Computed values

We ran r2SCAN on an O atom (bonded to 2 In and 2 Zn; 2.72 Å from the defect) at interstitial H (charge -1; as H on metal; nearest metals Zn at 1.6 Å, Zn at 1.7 Å, Zn at 2.9 Å, Zn at 3.1 Å and In at 3.3 Å) in low-density a-InGaZnO4 (ρ = 5.53 g/cm³) (remark: such values missed their lab check; a learned potential made the glass; usually not the lowest form at this charge) and found that its ¹⁷O NMR quadrupolar coupling parameter C_Q is -2.39 MHz and its EFG tensor asymmetry is 0.63.